Calculated properties

According to r2SCAN-D4//ωB97X-D3(BJ), the gas-phase dissociative ionization e⁻ + TeH(OEt) → TeH⁺ + OEt + 2 e⁻ (remark: not checked against measurements; a structure keeps a stray imaginary mode) has a thermochemical threshold energy at 0 K of 10.87 eV.

According to scalar-relativistic Hartree-Fock, the F–W pair (neutral atoms, isolated) (lowest electronic state found, classical scattering, repulsive part of the potential, vs. center-of-mass energy) (remark: not checked against measurements) has a momentum-transfer cross section (at 100 eV) of 2.97 Å², a momentum-transfer cross section (at 300 eV) of 1.83 Å², a momentum-transfer cross section (at 1000 eV) of 0.973 Å² and a momentum-transfer cross section (at 3000 eV) of 0.480 Å².

At the HSE06 ΔSCF on r2SCAN+rVV10 geometries level, a C atom (in C4H10O3P; bonded to 3 H and C) of reacted BuPO3H2 (split into C4H10O3P (on Si) and H (on O)) on dried non-crystalline SiO₂ with strained, surface-exposed Si and free OH at an areal density of 1.4 nm⁻² (θ = 0.69 nm⁻²) (remark: not checked against measurements; one small patch, and a learned potential made the glass; the surface is metastable, as it has a lower form; other products may be lower) shows a core-level C 1s binding-energy shift (relative to C bonded to 3 H and C in gaseous BuPO3H2) of -0.21 eV.

According to PBEsol (partly with r2SCAN force constants) + T-matrix and Boltzmann transport, Ta_Ge in zinc blende Ge₀.₅Si₀.₅ (ordered structure, charge state -1, 2 unpaired electrons, free-carrier scattering neglected, defect concentration 1 × 10²⁰ cm⁻³) (remark: the same calculation in r2SCAN missed its lab check on dopants that give free carriers; leaves out scattering by the defect's spin or reorientation; from a small supercell, whose images affect the defect strongly; the real, disordered material conducts heat much less well) has a mean phonon-defect scattering rate (0.5 THz) of 0.085 ns⁻¹, a mean phonon-defect scattering rate (1 THz) of 1.8 ns⁻¹, a mean phonon-defect scattering rate (1.5 THz) of 23 ns⁻¹, a mean phonon-defect scattering rate (2 THz) of 220 ns⁻¹, a mean phonon-defect scattering rate (3 THz) of 93 ns⁻¹ and a mean phonon-defect scattering rate (4 THz) of 76 ns⁻¹.

According to HSE06 hybrid DFT, B_N in aluminum nitride (remark: this charge state isn't settled) has a distance from the B atom to its nearest neighbour, Al (charge 0) of 2.03 Å, a displacement of the B atom from the lattice site (charge 0) of 0.03 Å, a distance from the B atom to its nearest neighbour, Al (charge -1) of 1.97 Å, a displacement of the B atom from the lattice site (charge -1) of 0.04 Å, a distance from the B atom to its nearest neighbour, Al (charge -2) of 1.93 Å and a displacement of the B atom from the lattice site (charge -2) of 0.11 Å.

At the r2SCAN+rVV10 level, the band of the antisymmetric deformation of CH3 bonded to N (mixed with the antisymmetric deformation of CH3 bonded to C; 6 modes per cell) at the reacting site after the step Si-H* + Hf(NEtMe)4 → Si-Hf(NEtMe)3* + HNEtMe on H-passivated Si(100)-2×1 surface made up of H–Si–Si–H dimers (supercell cross-section 1.2 nm²) (remark: the product may have lower forms) shows a harmonic wavenumber of the band's lowest mode of 1428 cm-1 and a harmonic wavenumber of the band's highest mode of 1499 cm-1.

According to RPBE + Boltzmann transport, TaPd2 (Immm) (remark: the same calculation in r2SCAN missed its lab check) has a phonon-limited resistivity at 295 K (along a) of 13.9 μΩ cm, a phonon-limited resistivity at 295 K (along b) of 12.7 μΩ cm, a phonon-limited resistivity at 295 K (along c) of 30.8 μΩ cm and a phonon-limited resistivity at 295 K (averaged over directions) of 16.4 μΩ cm.

At the HSE06 ΔSCF on r2SCAN geometries level, an O atom (neighbours Zn at 1.89 Å (which has 4 O), Ga at 1.97 Å (4 O), In at 2.37 Å (6 O), In at 2.37 Å (6 O); 1.89 Å from the defect) at an O vacancy (charge 0; the missing O was bonded to 1 In and 2 Ga; nearest metals Ga at 1.6 Å, Ga at 1.8 Å, In at 2.3 Å, Zn at 2.9 Å and Zn at 3.0 Å) in amorphous InGaZnO4 (remark: not checked against measurements; a learned potential made the glass) shows a core-level O 1s binding-energy shift (relative to its element's mean in the defect-free film) of -0.26 eV.

According to ωB97M-V/SMD//B3LYP-D4, the first intermediate in the aqueous cleavage of the Si-C bond of SiF3-CH3 (a cluster model of a low-k organosilicate) by HF (6 further explicit waters, etchant at 1 mol/L, associative path; at this point: adduct) has a Si-C Wiberg bond order (bond to the leaving group) of 0.80, an intrinsic atomic orbital charge on the central Si of 1.94 e and an intrinsic atomic orbital charge on the leaving C of -0.94 e.

According to r2SCAN on HSE06 geometries, Moᵢ in monoclinic hafnium oxide (P2₁/c) (charge +3, spin 1/2, about C1 symmetry, nucleus: Hf with 7 O at 2.04 to 2.25 Å, 3.87 Å from the atom with the most spin) (remark: hardly checked against measurements for such a metal; the isotropic part lacks core polarization) has an isotropic ¹⁷⁷Hf hyperfine coupling a of 9.28 MHz and an axial ¹⁷⁷Hf hyperfine coupling b (A∥ = a + 2b) of 0.69 MHz.

At the r2SCAN+rVV10 level, NF3 adsorbed on fluorinated α-Al2O3(0001), with 15.3 bridging F per nm² (coverage 0.73 per nm², intact) (remark: not checked against measurements) shows an adsorption energy (negative if bound) of -0.19 eV.

At the transition-state theory on r2SCAN+rVV10 level, H2 adsorbed on a full inhibitor layer of (dimethylamino)trimethylsilane (bound by SiMe3(NMe2) + H* → SiC3H9* + C2H7N; 3.4 per nm²) on amorphous TiO₂ with 4.1×10¹⁴ OH/cm² (1.46 nm² slab cell, gas phase at 10 Pa) (remark: this method missed its lab check on layers' densities and losses; one patch of a glass that a learned potential made) shows a log10 of the equilibrium fractional coverage by the intact molecule, ignoring reactions (250 °C) of -8.2.

According to harmonic transition-state theory on RPBE//rev-vdW-DF2, the reaction SiCl3I* → SiCl3* + I* on Si-terminated Mo3Si(110) (remark: DFT didn't follow the whole path) has a log10 of the backward rate constant in s⁻¹ (300 °C, per site at unit coverages) of -0.5 and a log10 of the reaction probability per collision from the gas (300 °C) of -9.4.

At the LAK ΔSCF on r2SCAN geometries level, an O atom (neighbours Ga at 1.87 Å (which has 4 O), Zn at 2.04 Å (4 O), In at 2.18 Å (5 O), Zn at 2.23 Å (5 O)) in amorphous 1:1:4 indium-gallium-zinc oxide (quenched, defect-free, sample ID 3) (remark: not checked against measurements; a learned potential made the glass) shows a core-level O 1s binding-energy shift (relative to its element's mean in the defect-free film) of 0.09 eV.

According to LAK ΔSCF on r2SCAN geometries, an O atom (neighbours Ga at 1.98 Å (which has 4 O), Ga at 2.09 Å (4 O), In at 2.14 Å (6 O), In at 2.28 Å (5 O); 2.52 Å from the defect) at an O vacancy holding two H (charge 0; as two H on metals; the missing O was bonded to 1 In and 3 Ga; nearest metals Ga at 2.1 Å, Ga at 2.1 Å, In at 2.3 Å, Ga at 2.8 Å and In at 3.5 Å) in amorphous In-Ga mixed oxide with a molar In-to-Ga ratio of 1:5 (remark: not checked against measurements; a learned potential made the glass) has a core-level O 1s binding-energy shift (relative to its element's mean in the defect-free film) of -0.60 eV.

According to LAK on r2SCAN geometries, an O atom (bonded to 3 In and 1 Zn; to 4 In without the defect; 3.63 Å from the defect) at interstitial H (charge -1; as a hydroxyl; nearest metals Zn at 2.2 Å, In at 2.6 Å, Zn at 2.9 Å, In at 3.1 Å and In at 3.1 Å) in amorphous In-Zn mixed oxide with a molar In-to-Zn ratio of 2:1 (remark: such values missed their lab check; a learned potential made the glass; the structure isn't a minimum in HSE06; it may ionize in a larger cell; metals trap two of the electrons, and in HSE06 such forms are almost never as stable as charge +1; includes a lasting rearrangement of the glass) has a quadrupole coupling C_Q of ¹⁷O of 2.09 MHz.

According to DFT (PBEsol), randomly distributed substitutional Si on Ti sites in hexagonal pentatitanium trisilicide (P6₃/mcm) (defect-to-lattice-site ratio 6.2:100, corresponding to 10% of the titanium positions) has a typical distance from Si to the nearest Si of 2.65 Å, a typical distance from Si to the nearest Ti of 2.53 Å and a typical distance from Ti to the nearest Ti of 3.00 Å.

At the harmonic transition-state theory on r2SCAN+rVV10//rev-vdW-DF2 level, Mo(C₂H₅)Cl₄* → MoCl₄* + C₂H₅* on Mo(110) (remark: the same calculation in rev-vdW-DF2 missed its lab check on barriers; only an estimate, as no saddle converged; a reactant or product has no intact minimum) shows a log10 of the backward rate constant in s⁻¹ (300 °C, per site at unit coverages) of -5.7.

At the optB88-vdW//rev-vdW-DF2 level, H loss from CH₄* to give CH₃* and H* on the Si-terminated (210) facet of TiSi (axis convention b < c < a) (remark: the same calculation in rev-vdW-DF2 missed its lab check) shows an activation barrier from the adsorbed reactant of 1.18 eV and an energy of the transition state relative to the gas-phase reactant of 0.91 eV.

At the rev-vdW-DF2 level, an ordered monolayer of the thiol C2H6S (R-SH → RS* + ½ H2, R = ethyl) on bare TiN(100) (4.48 molecules per nm², 2 per cell) (remark: not checked against measurements) shows a reaction energy per molecule (from the uncoated surface and the gas, negative if favourable) of -1.25 eV, a reaction energy per area (from the uncoated surface and the gas, negative if favourable) of -5.6 eV/nm² and a work function of the uncoated surface of 3.18 eV.

At the CCSD(T)//ωB97X-D3(BJ) level, gaseous C2F (name: fluoroethynyl radical) shows an adiabatic ionization energy of 11.21 eV and an adiabatic electron affinity of 3.25 eV.

At the ωB97M-V without VV10//ωB97X-D3(BJ) level, gaseous Co(NH2)2 (name: diamidocobalt) shows a dipole moment of 0.00 D.

At the rev-vdW-DF2 level, an ordered monolayer of the carboxylic acid C12H24O2 (R-COOH → RCOO* + ½ H2, R = undecyl) on clean W(110) single-crystal surface (areal density 4.04 nm⁻², 2-molecule supercell) (remark: this kind of calculation missed its lab check; such tilts were far too large) shows a mean tilt of the tails from the surface normal of 45 degrees.

According to PBEsol ΔSCF on r2SCAN+rVV10 geometries, an In atom (bonded to 3 N of the surface) of reacted InMe3 (split into In (on N) and 3 × CH3 (on Si)) on bare β-Si₃N₄ (0001) surface (θ = 0.67 nm⁻²) (remark: not checked against measurements; the surface is metastable, as it has a lower form; other products may be lower) has a core-level In 3d5/2 binding-energy shift (relative to In bonded to 3 C in gaseous InMe3) of 0.43 eV.

According to a mean-field microkinetic model on r2SCAN+rVV10//rev-vdW-DF2 (worse than guessing on published processes), thermal ALD of Rh on Rh(111) using RhH(CO)₄ and CH₃CH(CH₃)OH (doses: 10 Pa for 2 s then 100 Pa for 10 s, with 5 s purges) (remark: this model missed its lab check; the model has no sink for the precursor's carbon, so any that stays limits growth; the slab's lower magnetic state isn't used; unlimited, CVD-like growth from an endless supply of gas, with solid C favoured) has a net Rh growth per cycle (100 °C) of 1.5 atoms/nm², a net Rh growth per cycle (200 °C) of 630 atoms/nm², a net Rh growth per cycle (300 °C) of 73000 atoms/nm² and a net Rh growth per cycle (400 °C) of 140000 atoms/nm².

According to r2SCAN meta-GGA, a Si dangling bond (backed by three Si, a model of the Pb1 centre) with added H near the interface of interface between Si₄O₅N₂ and Si(001) (z = 1.1 Å into Si, with z = 0 at interface 2) (remark: one site in one model; this method missed its lab check) has a Si-H bond length (charge state 0) of 1.471 Å, a harmonic Si-H stretch wavenumber (charge state 0) of 2298 cm-1, an anharmonic Si-H stretch wavenumber (charge state 0) of 2238 cm-1, a harmonic Si-D stretch wavenumber (charge state 0) of 1653 cm-1 and an anharmonic Si-D stretch wavenumber (charge state 0) of 1622 cm-1.

At the HSE06 hybrid DFT level, AlB2 (P6/mmm) (remark: not checked against measurements) shows a ballistic conductance per area (across the (0001) plane) of 0.995 ×10¹⁵ S/m², a ballistic conductance per area (across the (10-10) plane) of 0.751 ×10¹⁵ S/m², a ballistic conductance per area (across the (11-20) plane) of 0.713 ×10¹⁵ S/m², a ballistic conductance per area (across the (10-11) plane) of 0.815 ×10¹⁵ S/m² and a ballistic conductance per area (mean over all planes) of 0.814 ×10¹⁵ S/m².

According to r2SCAN + T-matrix and Boltzmann transport, Sc_Ga in gallium nitride (uncharged defects, concentration 1×10^20 cm^-3) (remark: this method missed its lab check) has a mean phonon-defect scattering rate from the force-constant change alone (1 THz) of 0.065 ns⁻¹, a mean phonon-defect scattering rate from the force-constant change alone (1.5 THz) of 0.33 ns⁻¹, a mean phonon-defect scattering rate from the force-constant change alone (2 THz) of 1.1 ns⁻¹, a mean phonon-defect scattering rate from the force-constant change alone (3 THz) of 7.1 ns⁻¹, a mean phonon-defect scattering rate from the force-constant change alone (4 THz) of 38 ns⁻¹ and a mean phonon-defect scattering rate from the force-constant change alone (6 THz) of 9.2 ns⁻¹.

According to ωB97X-D3(BJ), the transition state of the gas-phase reaction MoH2Cp2 + Si(OH)4 → MoH2(OSi(OH)3)Cp + CpH (singlet path; second reactant: a molecular model of a silanol, in a model with no Si-H; surface modeled: silica) has a H-C distance (forming bond) of 1.35 Å and a H-C Mayer bond order (forming bond) of 0.54.

At the transition-state theory on optB88-vdW//r2SCAN+rVV10 (no better than guessing on published processes) level, the initial uptake of tetrakis(tert-butoxo)hafnium after the inhibitor bis(dimethylamino)dimethylsilane (100 Pa; a layer with a one-molecule gap in each cell wherever it stays) on bare W(110) versus amorphous Si3N4 with 4.3 NH2 and 4.3 NH per nm² (precursor at 10 Pa) (remark: r2SCAN+rVV10 missed its lab check on sticking probabilities; first steps on ideal surfaces, not a film's selectivity; one patch of a glass that a learned potential made; the slab has a lower form; this approach missed its lab check on selectivity; uptake on W(110) is rough) shows a log10 of the uptake rate on W(110) over that on Si3N4 (150 °C) of -7.0, a log10 of the uptake rate on W(110) over that on Si3N4 (250 °C) of -7.5 and a log10 of the uptake rate on W(110) over that on Si3N4 (350 °C) of -6.6.

According to PBE0-D3(BJ), the gas-phase reaction Te(tBu)2 + H2O → Te(tBu)(OH) + isobutane (remark: not checked against measurements; the barrier from the reactants' complex may be much higher) has an activation enthalpy at 298 K (one step, from separated reactants) of 221.7 kJ/mol and an activation entropy at 298 K and 1 bar (one step, from separated reactants) of -136 J/(mol K).

At the r2SCAN meta-GGA level, Nb_Cu in copper (remark: the same calculation in PBEsol missed its lab check) shows a relaxation volume of 8.2 Å³, a slope of the formation energy with tensile biaxial strain in the (111) plane of -107 meV/% and a slope of the formation energy with tensile strain under uniaxial stress along [100] of -14 meV/%.